Calculated properties

In the lab, P3N5 (γ, Imm2) shows a density of 3.65 g/cm³. At the PBE level, alpha-phosphorus(V) nitride (space group C2/c) shows a density of 2.68 g/cm³, an energy above competing phases of -138 meV/atom and a cohesive energy of 4.86 eV/atom.